Computed values

Crystal  Symmetry  Method  Volume per atom [Å3/atom]
Zn6TeS5  P31m  Stillinger-Weber (force field)  21.3
Ca2BiSbSe4F2  #74  SevenNet-l3i5+D3(BJ) (machine-learned potential)  22.8